Computed values

- polar o-phase (Pca21) HfO₂ (011) film with 8 layers of metal ions and vacuum on both sides, polar axis c, with 3 H2O taken up on each face and 1 × (H⁺ taken off on the positive face and H⁺ added on the negative face) per 37 Å² cell: r²SCAN on r²SCAN+rVV10 geometries (remark: not checked against measurements; rough, as the bare film leaves this phase) reaction energy per cell of the bare film taking up H₂O (negative when exothermic) -7.705 eV
- unsupported 8-cation-layer ZrO₂ (100) slab cleaved from the tetragonal P42/nmc phase, indexed on a 3.6 × 3.6 × 5.2 Å cell, with 1 × (O replaced by NH) on each face per 37 Å² cell: HSE06 on r²SCAN+rVV10 geometries (remark: not checked against measurements; it may have no barrier to the lower form; rough, as the bare film leaves this phase; only metastable) surface functionalization energy per O replaced by NH (from the bare film, reactant NH₃, byproduct H₂O, negative if downhill) 1.648 eV
- polar o-phase (Pca21) Hf₀.₅Zr₀.₅O₂ (001) film with 6 layers of metal ions and vacuum on both sides, polar axis c, Hf and Zr in alternate planes, with 1 × (OH⁻ added on the positive face and H⁺ added on the negative face) per 26 Å² cell: r²SCAN+rVV10 (remark: not checked against measurements; rough, as the bare film leaves this phase) ΔE per surface charge pair added by H₂O uptake, vs. the bare slab (negative if favorable) -1.454 eV
- free-standing wurtzite (P6_3mc) AlN(0001) slab with 3 cation layers, 2×2 cell, with 1 × (N³⁻ added on the positive face and N³⁻ taken off on the negative face) per 33 Å² cell: r²SCAN+rVV10 (remark: not checked against measurements; unsure, as the film's gap is nearly or fully closed in r2SCAN+rVV10; rough, as the bare film leaves this phase) reaction energy per pair of charges placed on the surfaces, relative to the clean slab (negative if favourable) 6.361 eV
- a free-standing (0001) film of 2 cation layers cut from wurtzite (P63mc) GaN, 2×2 cell, with 1 × (N³⁻ added on the positive face and N³⁻ taken off on the negative face) per 35 Å² cell, faces named by its polarization as cut: r²SCAN on r²SCAN+rVV10 geometries (remark: not checked against measurements; the film left that phase as it relaxed, and what it became depends on the search; the phase may yet survive in DFT; rough, as the bare film leaves this phase) reaction energy per pair of charges placed on the surfaces, relative to the clean slab (negative if favourable) 4.325 eV